Simulation summary

Al5In3P2As2Sb4 [Cm] was studied in revPBE (remark: doubtful: it includes the strain energy of another functional's geometry), where its energy of mixing from In4PAsSb2 and Al4PAsSb2 in the Pm structure equals 24.81 meV/atom.